Simulation summary

GdCu2InCr8S16 in R3m by r2SCAN meta-GGA => computed VBM–CBM gap 1.26 eV